ThFeC (No. 131) by DFT-r2SCAN -> bulk modulus B 134 GPa
BaSrLaBiO6 (No. 2) by DFT-r2SCAN -> bulk modulus B 116 GPa
Cd5Se4S (No. 156) by DFT-r2SCAN -> bulk modulus B 53 GPa
LiPbInO4 (Imma) by r²SCAN+rVV10 -> bulk modulus B 95 GPa